First-principles data

Q: What does PBE give for YGa2AlN4 (space group R3m)?
A: The formation enthalpy is -0.55 eV per atom.